DFT results

According to DFT-r2SCAN, Mg8Ni2Pd (C2/m) has a reflection dip wavelength λ_dip of 700 nm and a reflectance at the dip minimum of 61 %.
According to DFT-r2SCAN, tetragonal LaIrPdP2 (P4/nmm) has a reflection dip wavelength λ_dip of 480 nm and a reflectance at the dip minimum of 34 %.
According to r2SCAN+rVV10, tetragonal BaRhAuSb2 (P4/nmm) has a reflection dip wavelength λ_dip of 530 nm and a reflectance at the dip minimum of 39 %.
At the DFT-r2SCAN level, cubic SrY3Co (Pm-3m) shows a reflection dip wavelength λ_dip of 520 nm and a reflectance at the dip minimum of 47 %.
At the DFT-r2SCAN level, AgMnOSe (P4/nmm) shows a reflection dip wavelength λ_dip of 630 nm and a reflectance at the dip minimum of 9 %.
According to DFT-r2SCAN, hexagonal Y3Mg3Zn2Ga (P-62m) has a reflection dip wavelength λ_dip of 400 nm and a reflectance at the dip minimum of 51 %.
At the DFT-r2SCAN level, NiGaSn (F-43m) shows a reflection dip wavelength λ_dip of 670 nm and a reflectance at the dip minimum of 40 %.
At the DFT-r2SCAN level, tetragonal Ba2MgAg3Zn4 (P-4m2) shows a reflection dip wavelength λ_dip of 440 nm and a reflectance at the dip minimum of 60 %.
At the DFT-r2SCAN level, monoclinic ordered CaAuIn0.5Ga1.5 (Cm) shows a reflection dip wavelength λ_dip of 700 nm and a reflectance at the dip minimum of 55 %.
According to DFT-r2SCAN, SrPtAsO6 (P312) has a reflection dip wavelength λ_dip of 570 nm and a reflectance at the dip minimum of 9 %.
At the DFT-r2SCAN level, tetragonal ScCu4Zn2 (I4/mmm) shows a reflection dip wavelength λ_dip of 440 nm and a reflectance at the dip minimum of 45 %.
At the DFT-r2SCAN level, orthorhombic HfTiC (Pmmn) shows a reflection dip wavelength λ_dip of 400 nm and a reflectance at the dip minimum of 39 %.
At the DFT-r2SCAN level, Mg5PdAg6 (Immm) shows a reflection dip wavelength λ_dip of 520 nm and a reflectance at the dip minimum of 62 %.
At the DFT-r2SCAN level, monoclinic Y3RhGe3 (C2/m) shows a reflection dip wavelength λ_dip of 630 nm and a reflectance at the dip minimum of 41 %.
At the DFT-r2SCAN level, Sc2Ir5Sb (Pbam) shows a reflection dip wavelength λ_dip of 720 nm and a reflectance at the dip minimum of 54 %.
According to DFT-r2SCAN, hexagonal YNiSb (P63/mmc) has a reflection dip wavelength λ_dip of 410 nm and a reflectance at the dip minimum of 31 %.
At the DFT-r2SCAN level, tetragonal ZrNbC2 (P4/mmm) shows a reflection dip wavelength λ_dip of 670 nm and a reflectance at the dip minimum of 30 %.
At the DFT-r2SCAN level, ScZrIn (P63/mmc) shows a reflection dip wavelength λ_dip of 400 nm and a reflectance at the dip minimum of 43 %.
According to r2SCAN+rVV10, orthorhombic LaZrSe3 (Cmcm) has a reflection dip wavelength λ_dip of 640 nm and a reflectance at the dip minimum of 21 %.
At the DFT-r2SCAN level, tetragonal La2Pt4GaSn3 (P-4m2) shows a reflection dip wavelength λ_dip of 400 nm and a reflectance at the dip minimum of 32 %.
At the DFT-r2SCAN level, orthorhombic Cu2PdSn (Pmmn) shows a reflection dip wavelength λ_dip of 510 nm and a reflectance at the dip minimum of 37 %.
According to DFT-r2SCAN, cubic MgPdAgAu (F-43m) has a reflection dip wavelength λ_dip of 410 nm and a reflectance at the dip minimum of 46 %.
According to DFT-r2SCAN, orthorhombic LuSi (Cmcm) has a reflection dip wavelength λ_dip of 660 nm and a reflectance at the dip minimum of 38 %.
At the DFT-r2SCAN level, monoclinic Ca3ZnGa3 (C2/m) shows a reflection dip wavelength λ_dip of 440 nm and a reflectance at the dip minimum of 46 %.